Simulation summary

tetragonal Ir₄Ce₂GeSi₃ (P-4m2) was studied in DFT-r2SCAN, where its total DOS at the Fermi energy calculated with SOC equals 0.64 per eV per atom. Hf4MnZn3 (P4/mmm) was studied in DFT-r2SCAN, where its avg. Im ε_inter for λ from 800 to 2500 nm equals 25. tetragonal AlCu₄ (I4/m) was studied in DFT-r2SCAN, where its 3d orbital population per Cu atom (occupied states) equals 9.8, its centre of gravity of the occupied Cu 3d states with respect to the Fermi energy equals -3.38 eV, its 3p orbital population per Al atom (occupied states) equals 2.8 and its centre of gravity of the occupied Al 3p states with respect to the Fermi energy equals -4.14 eV. Within DFT-r2SCAN, Zr6MoAg (I4/mmm) is found to have a real permittivity ε′ at 633 nm of -3.2 and an imaginary part of the relative permittivity at 633 nm of 25. YScRhCu (F-43m) was studied in DFT-r2SCAN (remark: metallic, and in good metals electrons carry most of the heat), where its Pugh's ratio B/G equals 3.23, its speed of sound (longitudinal) equals 4.71 km/s, its shear wave velocity equals 2.21 km/s, its average sound velocity equals 2.48 km/s, its θ_Debye equals 279 K and its minimum lattice thermal conductivity equals 0.72 W/(m·K). LaMnGe3 (I4mm) was studied in DFT-r2SCAN, where its Mn quadrupolar coupling magnitude equals 9.53 MHz and its Mn NQR frequency ν_NQR (highest line) equals 2.75 MHz. Within r2SCAN+rVV10, SrYAgSe3 (C2/m) is found to have a nearest-neighbour Ag–Se distance of 2.63 Å, a nearest-neighbour Y–Se distance of 2.86 Å and a nearest-neighbour Sr–Se distance of 3.09 Å. Within DFT-r2SCAN, Chevrel-phase Mo₆TlSe₈ is found to have an E_f of -0.60 eV atom⁻¹. trigonal GaLaSi₂ (P-3m1) was studied in DFT-r2SCAN, where its density of states at the Fermi level equals 0.38 per eV per atom. Within DFT-r2SCAN, monoclinic Ti₂ZrCaO₇ (C2) is found to have an average electron effective mass of 5.30 mₑ. Within DFT-r2SCAN, tetragonal Ga₄ZnPd₃Ca₂ (P-4m2) is found to have an unscreened intraband plasma energy of 5.52 eV, a minimum Drude plasma frequency over polarization directions of 4.41 eV, a lowest plasmon energy of 12.15 eV, a −Re(ε)/Im(ε) at a wavelength of 633 nm of 1.6, a percentage of solar radiation absorbed by an opaque slab of 25 % and a fraction of daylight transmitted by a 10-nm-thick film of 39 %. Within r2SCAN+rVV10 shifted to the HSE06 gap, tetragonal Ga₂RaPo₄ (I422) is found to have a long-wavelength limit of the optical refractive index n∞ of 3.08, an ion-clamped dielectric constant of 9.47, a refractive index at 589 nm of 4.14, a birefringence Δn at long wavelengths of 0.359, a 589 nm birefringence of 0.860 and an absorption threshold for vertical transitions at α = 1 μm⁻¹ of 1.79 eV. Within DFT-r2SCAN, tetragonal AlIn₃Sc₁₂ (P4/mmm) is found to have a nearest-neighbour Sc–Al distance of 3.14 Å, a nearest-neighbour spacing d(Sc–Sc) of 3.14 Å and a nearest-neighbour Sc–In distance of 3.19 Å. orthorhombic Zr₅Sc₅Ge₆ (Amm2) was studied in DFT-r2SCAN, where its bulk modulus B equals 111 GPa. EuRh(PO4)2 (C2/m) was studied in DFT-r2SCAN, where its nearest-neighbour P–O distance equals 1.52 Å, its nearest-neighbour Rh–O distance equals 1.97 Å and its nearest-neighbour Eu–O distance equals 2.44 Å. Within DFT-r2SCAN, tetragonal Mg₂SrH₆ (P4/mmm) is found to have an electron eff. mass (ab plane) of 0.46 mₑ and an electron effective mass along the c axis of 0.54 mₑ.